crystal; space group; case; theory; result
Au₂InSn; R3m; (112̄0) surface plane, slab thickness = 4.0 Å; HISS; calculated band gap 0.00 eV
HfGeO4; I41/amd; (100) surface, 10.0 Å film; HSE06; calculated smallest direct gap 5.169 eV
CaMgCu; P2₁/c; Li dopant on a Mg site, 1 of 8 replaced; SevenNet-0 (machine-learned potential); substitution energy 0.11 eV
Y₂AgZn₃Ga₄; P4̄m2; In dopant on a Zn site (4-fold site), 1 of 12 replaced; HSE06; substitution energy -0.04 eV